Calculations on Zr at the Cu position (ZrCu) in cubic dicopper oxide (No. 224) with HSE06 hybrid DFT (remark: this charge state isn't settled) yield a d_min(Zr–O), q = +3 of 2.00 Å, an off-center distance of the Zr dopant, charge state +3 of 1.27 Å, a d_min(Zr–O), q = +1 of 1.97 Å and an off-center distance of the Zr dopant, charge state +1 of 1.63 Å.
With r2SCAN meta-GGA, we obtain for Zr at the Hf position (ZrHf) in polar orthorhombic hafnium dioxide (No. 29) (remark: this charge state isn't settled) a d_min(Zr–O), q = +1 of 2.03 Å and an off-center distance of the Zr dopant, charge state +1 of 0.10 Å.
Calculations on Zr at the Be position (ZrBe) in wurtzite beryllia with DD-RSH-CAM yield a d_min(Zr–O), q = +2 of 1.91 Å, an off-center distance of the Zr dopant, charge state +2 of 0.14 Å, a d_min(Zr–O), q = +1 of 1.94 Å, an off-center distance of the Zr dopant, charge state +1 of 0.23 Å, a d_min(Zr–O), q = 0 of 2.04 Å and an off-center distance of the Zr dopant, charge state 0 of 0.24 Å.
Calculations on Zr at the Sn position (ZrSn) in tetragonal rutile stannic oxide with DD-RSH-CAM (remark: this charge state isn't settled) yield a d_min(Zr–O), q = +2 of 1.96 Å, an off-center distance of the Zr dopant, charge state +2 of 0.36 Å, a d_min(Zr–O), q = +1 of 1.98 Å and an off-center distance of the Zr dopant, charge state +1 of 0.21 Å.
Calculations on Zr at the Mg position (ZrMg) in periclase (magnesia) with DD-RSH-CAM yield a d_min(Zr–O), q = -1 of 2.30 Å and an off-center distance of the Zr dopant, charge state -1 of 0.00 Å.
With HSE06 hybrid DFT, we obtain for Zr at the Ba position (ZrBa) in tetragonal barium titanium oxide (remark: the perfect host is probably unstable at 0 K) a d_min(Zr–O), q = +2 of 2.03 Å, an off-center distance of the Zr dopant, charge state +2 of 0.85 Å, a d_min(Zr–O), q = +1 of 2.00 Å and an off-center distance of the Zr dopant, charge state +1 of 0.84 Å.
Calculations on Zr at the Ge position (ZrGe) in rutile germanium oxide with DD-RSH-CAM yield a d_min(Zr–O), q = +1 of 1.92 Å, an off-center distance of the Zr dopant, charge state +1 of 0.29 Å, a d_min(Zr–O), q = 0 of 2.03 Å and an off-center distance of the Zr dopant, charge state 0 of 0.01 Å.
With DD-RSH-CAM, we obtain for Zr at the Y position (ZrY) in bixbyite yttrium(III) oxide (Wyckoff 8a site, 6-fold coordinated by O, mean neighbour distance 2.28 Å) a d_min(Zr–O), q = +1 of 2.12 Å, an off-center distance of the Zr dopant, charge state +1 of 0.00 Å, a d_min(Zr–O), q = 0 of 2.16 Å, an off-center distance of the Zr dopant, charge state 0 of 0.16 Å, a d_min(Zr–O), q = -1 of 2.13 Å and an off-center distance of the Zr dopant, charge state -1 of 0.31 Å.
Calculations on Zr at the Ga position (ZrGa) in β-gallia (4i lattice site, nearest-neighbour shell of 6 O atoms, mean separation 2.00 Å) with HSE06 hybrid DFT yield a d_min(Zr–O), q = +1 of 2.01 Å and an off-center distance of the Zr dopant, charge state +1 of 0.09 Å.
With r2SCAN meta-GGA, we obtain for Zr at the In position (ZrIn) in rhombohedral IGZO (No. 160) a d_min(Zr–O), q = +1 of 2.11 Å and an off-center distance of the Zr dopant, charge state +1 of 0.25 Å.
With DD-RSH-CAM, we obtain for Zr at the Li position (ZrLi) in ferroelectric lithium metatantalate (No. 161) a d_min(Zr–O), q = +3 of 2.03 Å, an off-center distance of the Zr dopant, charge state +3 of 0.03 Å, a d_min(Zr–O), q = +1 of 2.10 Å and an off-center distance of the Zr dopant, charge state +1 of 0.29 Å.
With DD-RSH-CAM, we obtain for Zr at the Te position (ZrTe) in alpha-tellurium(IV) oxide (remark: this charge state isn't settled) a d_min(Zr–O), q = +4 of 2.05 Å, an off-center distance of the Zr dopant, charge state +4 of 0.94 Å, a d_min(Zr–O), q = +3 of 2.05 Å, an off-center distance of the Zr dopant, charge state +3 of 0.94 Å, a d_min(Zr–O), q = 0 of 1.91 Å and an off-center distance of the Zr dopant, charge state 0 of 0.00 Å.
With r2SCAN meta-GGA, we obtain for Zr at the Y position (ZrY) in YAG (yttrium aluminum garnet) (No. 230) a d_min(Zr–O), q = +1 of 2.18 Å, an off-center distance of the Zr dopant, charge state +1 of 0.02 Å, a d_min(Zr–O), q = 0 of 2.27 Å, an off-center distance of the Zr dopant, charge state 0 of 0.00 Å, a d_min(Zr–O), q = -1 of 2.30 Å and an off-center distance of the Zr dopant, charge state -1 of 0.03 Å.
With DD-RSH-CAM, we obtain for Zr on Y's site in rhombohedral YOF (R-3m) a d_min(Zr–O), q = -2 of 2.21 Å, an off-center distance of the Zr dopant, charge state -2 of 0.32 Å, a d_min(Zr–O), q = -3 of 2.07 Å and an off-center distance of the Zr dopant, charge state -3 of 0.35 Å.